Calculated properties

compound	symmetry	method	result
Ir2CeP2	P4/nmm, #129	DFT (r2SCAN)	density of electronic states at εF 0.52 per eV per atom
InPd14Cr	P4/mmm, #123	DFT (r2SCAN)	density of electronic states at εF 1.28 per eV per atom
tristrontium tungstate	R-3, #148	DFT (r2SCAN)	hole eff. mass (ab plane) 5.3 mₑ; hole effective mass along c 7.5 mₑ
HgCs2F	C2/m, #12	hybrid DFT (HSE06)	theoretical band gap 0.00 eV
CrHf6As2	P-62m, #189	DFT (r2SCAN)	magnetic moment 0.00 μB/atom
FeBiCaO5	P2_1/c, #14	r²SCAN+U	average electron effective mass 0.72 mₑ
Al5Rh6Ti	Cmmm, #65	DFT (r2SCAN)	titanium 3d occupation number per atom 2.7; normalized first moment of the occupied Ti 3d projected density of states about EF -3.46 eV; rhodium 4d occupation number per atom 8.5; normalized first moment of the occupied Rh 4d projected density of states about EF -3.67 eV; aluminum 3p occupation number per atom 2.1; normalized first moment of the occupied Al 3p projected density of states about EF -4.73 eV
ZnTiSc2O	P4/mmm, #123	DFT (r2SCAN)	elastic stiffness C11 217 GPa; elastic stiffness C12 40.1 GPa; elastic stiffness C13 91.8 GPa; elastic stiffness C33 170 GPa; elastic stiffness C44 74.3 GPa; elastic stiffness C66 78.2 GPa